DFT results

At the DFT (r2SCAN) level, an O atom (bonded to 2 Ga; to 3 Ga without the defect; 2.68 Å from the defect) at an O vacancy holding one H (charge +1; as H on metal; the missing O was bonded to 3 Ga; nearest metals Ga at 1.8 Å, Ga at 2.3 Å, Ga at 3.1 Å, Zn at 3.1 Å and Ga at 3.5 Å) in amorphous ternary oxide containing gallium and zinc in a mole ratio of 5 to 1 (remark: such values missed their lab check; a learned potential made the glass) shows a ¹⁷O quadrupole coupling constant (C_Q) of 5.95 MHz and an asymmetry ηQ of the quadrupole coupling tensor of 0.61. According to HSE06 on r2SCAN geometries, an O atom (bonded to 3 Ga; 3.15 Å from the defect) at an O vacancy holding one H (charge -1; as H on metal; the missing O was bonded to 1 In and 2 Ga; nearest metals Ga at 1.4 Å, Ga at 1.6 Å, In at 2.4 Å, Ga at 2.8 Å and Ga at 3.4 Å) in amorphous ternary oxide containing indium and gallium in a mole ratio of 1 to 5 (remark: such values missed their lab check; a learned potential made the glass; metals trap two of the electrons, and in HSE06 such forms are almost never as stable as charge +1) has a ¹⁷O quadrupole coupling constant (C_Q) of 4.62 MHz. According to LAK on r2SCAN geometries, an O atom (bonded to 1 In and 3 Zn; to 1 In and 2 Zn without the defect; 2.28 Å from the defect) at interstitial H (charge -1; as H on metal; nearest metals Zn at 1.6 Å, In at 1.9 Å, Zn at 2.1 Å, Zn at 2.6 Å and Zn at 3.2 Å) in amorphous ternary oxide containing indium and zinc in a mole ratio of 1 to 2 (remark: such values missed their lab check; a learned potential made the glass; usually not the lowest form at this charge) has a ¹⁷O quadrupole coupling constant (C_Q) of 3.58 MHz. At the DFT (r2SCAN) level, an O atom (bonded to 4 In; 3.51 Å from the defect) at interstitial H (charge +1; as a hydroxyl; nearest metals Zn at 2.4 Å, In at 2.6 Å, Zn at 2.8 Å, In at 2.9 Å and In at 2.9 Å) in amorphous ternary oxide containing indium and zinc in a mole ratio of 2 to 1 (remark: such values missed their lab check; a learned potential made the glass) shows a ¹⁷O quadrupole coupling constant (C_Q) of -2.03 MHz and an asymmetry ηQ of the quadrupole coupling tensor of 0.50.